DFT results

compound; case; theory; remark; A_iso(¹³C) [MHz]; ¹³C anisotropic hyperfine parameter b (A∥ = a + 2b) [MHz]; spin-up minus spin-down electron count in the atom's Voronoi cell [electrons]; s-orbital spin population in the atom's PAW sphere [electrons]; integrated p spin density inside the atomic PAW sphere [electrons]
3C-silicon carbide; B_C-B_C complex, 3C polytype, charge +1, spin 1/2, about Cs symmetry, nucleus: C with 4 Si at 1.89 to 1.90 Å, 2.97 Å from the atom with the most spin; HSE; probably depends on the cell's size; 21.6; 12.1; 0.118; 0.005; 0.072
diamond (carbon); Tc_C center, charge 0, spin 1/2, about D2d symmetry, nucleus: C with 4 C at 1.50 to 1.56 Å, 2.59 Å from the atom with the most spin, mean of 8 alike; HSE; -; 8.60; 1.42; 0.007; 0.001; 0.004